| Compound | Functional | Electric dipole moment [D] |
|---|---|---|
| gaseous Co(SiH2Cl)Cl(CO)3 | ωB97X-D3(BJ) | 3.19 |
| gaseous cyclo[CHCHCHCHNH] | ωB97X-D3(BJ) | 1.93 |